Calculated properties

With Boltzmann equation in r2SCAN, with Al's mass set to 69.7, we obtain for Ag₂GaAlS₄ in No. 82 (temperature: 300, mass of: Al, mass: 69.7) a wave-like tunneling fraction of the lattice thermal conductivity at 300 K from the Boltzmann transport equation in r2SCAN with the mass of one element altered of 11.30 %, a Γ_4ph/Γ_total of heat-carrying phonons at 300 K (r2SCAN, BTE, mass of one element changed) of 30.4 %, a phonon MFP at 50% κ_L accumulation at 300 K from the r2SCAN BTE with the atomic mass of one element modified of 13.9 nm, an a-axis lattice thermal conductivity κ_lat at 300 K with mass substitution on one element (r2SCAN, phonon BTE) of 1.11 W m-1 K-1, a b-direction κ_ph at 300 K from the Peierls–Boltzmann equation at the r²SCAN level, with one element assigned a different atomic mass of 1.11 W m-1 K-1 and a phonon thermal conductivity in the c direction at 300 K from the BTE with r2SCAN force constants and one element assigned a different mass of 0.92 W m-1 K-1. With Boltzmann equation in the hybrid HSE06, we obtain for Sc₂GeTe₄ in No. 12 (temperature: 300) an average κ_L at 300 K (HSE06, BTE) of 1.08 W m-1 K-1, a κ_L along the lowest-κ_L direction (HSE06, 300 K) of 0.77 W m-1 K-1, a ratio of largest to smallest principal lattice thermal conductivity at 300 K from the phonon Boltzmann equation at the HSE06 level of 1.88, a phonon ⟨Γ/ω⟩ at 300 K (HSE06, BTE) of 6.15 % and a relative coherence contribution to the lattice thermal conductivity at 300 K (BTE, HSE06) of 18.71 %.